Crystal & Symmetry & System & Theory & Remark & Result \\
\hline
hexagonal Gd2O3 & P-3m1 & Nb substituting for Gd, 1 in 12 & r2SCAN meta-GGA & doubtful & total magnetic moment per cell 79 Bohr magnetons \\
palladium indium antimonide (Pd$_{7}$InSb$_{2}$) & I4/mmm & (100)-oriented surface, thickness t = 4.0 Å & r2SCAN meta-GGA & - & N(E) within ~0.2 eV of E$_{F}$ 0.537 states/eV per atom \\